Relaxed structures from a DFT study of rock-salt MgO with 1 Nb for Mg and 3 Li for Mg in 16 formula units; lowest arrangement found, stress-free

They can include metastable forms, forms that only their symmetry keeps from distorting, and reference structures, such as a clean host or a free molecule. Many lattices were held, and may come from another functional. Learned potentials proposed many of the starting structures, and made any amorphous part.

A crystal, started in the rock salt structure (Li3Mg12NbO16), loosely relaxed in PBEsol with the lattice free:
{"group": "Cm", "cell": {"a": 11.894, "b": 8.498, "c": 8.37, "beta": 134.6}, "sites": [["Li", "2a", 0.2549, 0, 0.0059], ["Li", "2a", 0.2576, 0, 0.5171], ["Li", "2a", 0.4827, 0, 0.9753], ["Mg", "2a", 0.0123, 0, 0.0231], ["Mg", "2a", 0.0131, 0, 0.5126], ["Mg", "2a", 0.2492, 0.5, 0.006], ["Mg", "2a", 0.4915, 0, 0.5034], ["Mg", "4b", 0.008, 0.2599, 0.7663], ["Mg", "4b", 0.2498, 0.2378, 0.2484], ["Mg", "4b", 0.2557, 0.2348, 0.7672], ["Mg", "4b", 0.4949, 0.2568, 0.2481], ["Nb", "2a", 0.2481, 0.5, 0.4993], ["O", "2a", 0.0084, 0.5, 0.7598], ["O", "2a", 0.0177, 0.5, 0.2788], ["O", "2a", 0.2481, 0, 0.7533], ["O", "2a", 0.2521, 0.5, 0.7454], ["O", "2a", 0.2527, 0, 0.2576], ["O", "2a", 0.2588, 0.5, 0.2753], ["O", "2a", 0.4851, 0.5, 0.7409], ["O", "2a", 0.4932, 0.5, 0.2491], ["O", "4b", 0.0016, 0.2501, 0.5066], ["O", "4b", 0.0023, 0.2431, 0.0077], ["O", "4b", 0.2513, 0.2649, 0.5059], ["O", "4b", 0.2518, 0.257, 0.0072]]}

A crystal, started in the rock salt structure (Li3Mg12NbO16), loosely relaxed in PBEsol with the lattice free:
{"group": "Cm", "cell": {"a": 8.431, "b": 11.938, "c": 7.3, "beta": 125.12}, "sites": [["Li", "2a", 0.2447, 0.5, 0.5158], ["Li", "4b", 0.1425, 0.3726, 0.7667], ["Mg", "2a", 0.0114, 0.5, 0.0212], ["Mg", "2a", 0.4784, 0.5, 0.9813], ["Mg", "4b", 0.1159, 0.129, 0.7559], ["Mg", "4b", 0.2474, 0.2599, 0.5061], ["Mg", "4b", 0.3622, 0.3737, 0.2461], ["Mg", "4b", 0.3786, 0.1283, 0.2514], ["Mg", "4b", 0.4957, 0.2504, 0.9994], ["Nb", "2a", 0.2603, 0, 0.5127], ["O", "2a", 0.0155, 0, 0.5037], ["O", "2a", 0.2482, 0, 0.0033], ["O", "2a", 0.2534, 0.5, 0.0166], ["O", "2a", 0.4765, 0, 0.4912], ["O", "4b", 0.1177, 0.371, 0.2454], ["O", "4b", 0.1299, 0.1192, 0.2666], ["O", "4b", 0.2498, 0.2475, 0.0071], ["O", "4b", 0.3626, 0.119, 0.7425], ["O", "4b", 0.3791, 0.3716, 0.7601], ["O", "4b", 0.4939, 0.2537, 0.4965]]}

A crystal, started in the rock salt structure (3 Li, 12 Mg, 1 Nb and 16 O atoms), loosely relaxed in PBEsol with the lattice free:
32
Lattice="4.2423 4.1854 4.2173 4.2398 4.1931 -4.2224 -4.2511 4.2019 -4.2249" pbc="T T T"
O 0.024 8.324 -6.353
Mg 2.038 8.361 -6.329
Mg 2.21 6.298 -4.259
O 2.046 8.387 -4.236
Mg 4.21 4.257 -4.146
O -0.001 6.284 -4.128
Li 4.273 8.267 -4.102
O -0.065 4.289 -2.174
Li 4.216 6.289 -2.173
Mg 2.199 8.415 -2.153
Mg 0.026 2.134 -2.094
Li 2.252 4.124 -2.086
Nb 0.028 6.22 -2.087
O -1.989 6.288 -2.12
O 1.984 6.321 -2.12
O -0.006 8.275 -2.121
O 4.231 8.438 -2.093
Mg 6.275 8.401 -2.147
O 2.113 10.449 -2.127
Mg 4.211 10.475 -2.142
O -0.001 2.068 -0.063
Mg 2.03 2.15 -0.059
Mg 4.218 4.245 -0.094
O -0.003 6.321 -0.112
Mg 4.255 8.319 -0.087
O 6.358 8.376 -0.073
O 2.178 4.191 0.041
Mg 2.193 6.242 0.018
Mg 6.293 6.289 0.043
O 2.115 8.376 -0.016
O 4.24 6.292 0.062
O 2.122 6.29 2.097

A crystal, started in the rock salt structure (Li3Mg12NbO16), loosely relaxed in PBEsol with the lattice free:
{"group": "C2", "cell": {"a": 8.436, "b": 11.942, "c": 7.297, "beta": 125.09}, "sites": [["Li", "2a", 0, 0.5052, 0], ["Li", "4c", 0.103, 0.6282, 0.7319], ["Mg", "2a", 0, 0.2588, 0], ["Mg", "2a", 0, 0.7391, 0], ["Mg", "4c", 0.1152, 0.3746, 0.7449], ["Mg", "4c", 0.1298, 0.8702, 0.7465], ["Mg", "4c", 0.1331, 0.1276, 0.7494], ["Mg", "4c", 0.2339, 0.5014, 0.4804], ["Mg", "4c", 0.2433, 0.7475, 0.4995], ["Nb", "2a", 0, 0.0039, 0], ["O", "2b", 0, 0.0004, 0.5], ["O", "2b", 0, 0.249, 0.5], ["O", "2b", 0, 0.4938, 0.5], ["O", "2b", 0, 0.7542, 0.5], ["O", "4c", 0.1127, 0.1194, 0.2374], ["O", "4c", 0.1201, 0.8812, 0.2388], ["O", "4c", 0.1296, 0.3709, 0.2578], ["O", "4c", 0.1318, 0.6281, 0.2565], ["O", "4c", 0.2298, 0.9963, 0.9936], ["O", "4c", 0.2456, 0.2537, 0.9922]]}

A crystal, started in the rock salt structure (3 Li, 12 Mg, 1 Nb and 16 O atoms), loosely relaxed in PBEsol with the lattice free:
32
Lattice="4.2272 4.1946 4.2418 4.2277 4.2057 -4.2533 -4.2163 4.1948 -4.2528" pbc="T T T"
Mg 0.045 8.432 -8.409
Li 0.071 6.424 -6.344
Li 1.97 8.297 -6.319
O 2.116 4.213 -4.253
Mg 2.147 6.364 -4.348
O 2.182 8.41 -4.194
Mg 4.222 8.383 -4.185
O 0.008 6.264 -4.118
O 4.202 4.258 -2.158
Nb -0.018 6.305 -2.157
O 2.044 2.118 -2.123
Mg 2.212 4.151 -2.094
O 0.067 4.315 -2.124
O -1.997 6.347 -2.134
O 2.021 6.311 -2.132
Mg 4.256 6.259 -2.1
O 0.015 8.292 -2.068
O 4.247 8.325 -2.122
Mg 2.194 8.465 -2.147
Mg 6.283 8.479 -2.149
Li 4.286 4.27 -0.157
Mg 2.087 2.113 -0.074
O 0.009 6.296 -0.141
O 2.132 8.407 -0.08
Mg 4.221 8.368 -0.073
O 0.008 2.101 -0.004
O 2.056 4.206 0.003
O 4.235 6.339 -0.001
Mg 2.172 6.308 0.086
Mg 6.29 6.264 0.064
O 2.18 6.274 2.12
Mg 4.212 6.306 2.096

A crystal, started in the rock salt structure (Li3Mg12NbO16), relaxed in PBEsol with the lattice free:
{"group": "Fmm2", "cell": {"a": 8.391, "b": 11.963, "c": 11.997}, "sites": [["Li", "4a", 0, 0, 0.2369], ["Li", "8c", 0, 0.2463, 0.2485], ["Mg", "4a", 0, 0, 0.002], ["Mg", "4a", 0, 0, 0.7556], ["Mg", "8c", 0, 0.2436, 0.0004], ["Mg", "16e", 0.2405, 0.1289, 0.1321], ["Mg", "16e", 0.2437, 0.1297, 0.8678], ["Nb", "4a", 0, 0, 0.496], ["O", "8b", 0.25, 0.25, 0.2499], ["O", "8b", 0.25, 0.25, 0.4996], ["O", "8c", 0, 0.1164, 0.617], ["O", "8c", 0, 0.1206, 0.3863], ["O", "8c", 0, 0.1216, 0.8787], ["O", "8c", 0, 0.1239, 0.1192], ["O", "8d", 0.2394, 0, 0.4991], ["O", "8d", 0.2446, 0, 0.75]]}

A crystal, started in the rock salt structure (Li3Mg12NbO16), relaxed in r2SCAN+rVV10 with the lattice free:
{"group": "Fmm2", "cell": {"a": 8.354, "b": 11.907, "c": 11.935}, "sites": [["Li", "4a", 0, 0, 0.2371], ["Li", "8c", 0, 0.2463, 0.2485], ["Mg", "4a", 0, 0, 0.0021], ["Mg", "4a", 0, 0, 0.7558], ["Mg", "8c", 0, 0.2434, 0.0003], ["Mg", "16e", 0.2402, 0.129, 0.1323], ["Mg", "16e", 0.2435, 0.1298, 0.8677], ["Nb", "4a", 0, 0, 0.4959], ["O", "8b", 0.25, 0.25, 0.2499], ["O", "8b", 0.25, 0.25, 0.4996], ["O", "8c", 0, 0.1169, 0.6174], ["O", "8c", 0, 0.1211, 0.3858], ["O", "8c", 0, 0.1216, 0.8786], ["O", "8c", 0, 0.1239, 0.1192], ["O", "8d", 0.2404, 0, 0.4991], ["O", "8d", 0.2445, 0, 0.75]]}

A crystal, started in the rock salt structure (Li3Mg12NbO16), relaxed in LDA with the lattice free:
{"group": "Fmm2", "cell": {"a": 8.295, "b": 11.827, "c": 11.851}, "sites": [["Li", "4a", 0, 0, 0.2366], ["Li", "8c", 0, 0.246, 0.2487], ["Mg", "4a", 0, 0, 0.0022], ["Mg", "4a", 0, 0, 0.7557], ["Mg", "8c", 0, 0.2435, 0.0004], ["Mg", "16e", 0.2405, 0.129, 0.1322], ["Mg", "16e", 0.2437, 0.1298, 0.8677], ["Nb", "4a", 0, 0, 0.4958], ["O", "8b", 0.25, 0.25, 0.2498], ["O", "8b", 0.25, 0.25, 0.4996], ["O", "8c", 0, 0.1169, 0.6175], ["O", "8c", 0, 0.1214, 0.3854], ["O", "8c", 0, 0.1216, 0.8786], ["O", "8c", 0, 0.1239, 0.1197], ["O", "8d", 0.2406, 0, 0.499], ["O", "8d", 0.2448, 0, 0.75]]}
